Computed values

Formula & Case & Functional & Remark & Core-level O 1s binding energy (from the vacuum level of the adsorbate-free surface, calibrated to one measured line) [eV] & Core-level O 1s binding-energy shift (relative to the substrate's own line) [eV] \\
\hline
hydroxylated monoclinic HfO2(-111), with 2.3 terminal OH, 2.3 bridging OH and 2.3 H2O per nm² & surface O atom (bonded to H and Hf, and to Mo of the adsorbate; accepting an H bond from O; level with the adsorbate-free surface's top heavy atom) beside intact adsorbed MoO2Cl2, coverage 0.76 per nm² & PBEsol ΔSCF on r2SCAN+rVV10 geometries & its lab check passed, but had no case like this; a bond of the surface opens & 536.50 & 1.62 \\